Calculated properties

tetragonal Sr₂MnWO₆ (space group I4/m, tetragonal) by r²SCAN (remark: not the ground state) -> enthalpy of formation -2.79 eV per atom